Simulation summary

We ran r2SCAN on the (3 1 1) surface of YMgCu₄ in F4̄3m and found that its E_surf is 1.44 J/m².
When the (1 1 1̄) surface of yttrium thiophosphate in C2/m is calculated with r2SCAN+rVV10, the E_surf is 0.27 J/m².
When the (101̄4) surface of ordered Hf₀.₅Ti₀.₅N in R3̄m is calculated with r2SCAN, the E_surf is 1.56 J/m².
We ran r2SCAN on the (1 0 3) surface of BaPt₂Al₂ in I4/mmm and found that its E_surf is 0.86 J/m².